Computed values

| formula | symmetry | system | theory | remark | theoretical bandgap energy [eV] |
|---|---|---|---|---|---|
| TaTi2N3 | Immm, orthorhombic | - | MS-B86bl | - | 0.0 |
| Ca3Cu2Zn2P4 | P-3m1 | -4.5% uniaxial strain along [0001] | r2SCAN+rVV10 | - | 0.3 |
| ScFeO3 | Amm2 | - | HSE06 | not the ground state; doubtful | 2.6 |
| NaCs2AsBr6 | Fm-3m, cubic | on the lattice of Cs2NaInBr6 | HSE06 | - | 3.2 |